the (101) tetragonal CaGa2Al2 surface (I4/mmm) (Ca-terminated, with Al beneath and, on the other side, Al-terminated, with Ga beneath) was studied in r2SCAN, where its average surface energy equals 0.94 J/m^2 and its mean direction-averaged surface stress (tensile positive) equals 0.8 N/m.
the (0001) rhombohedral Pd6Te surface (R-3m) (Te-terminated, with Pd beneath and, on the other side, Pd-terminated, with Pd, Pd, Pd and Pd beneath) was studied in r2SCAN, where its average surface energy equals 1.08 J/m^2 and its mean direction-averaged surface stress (tensile positive) equals 1.6 N/m.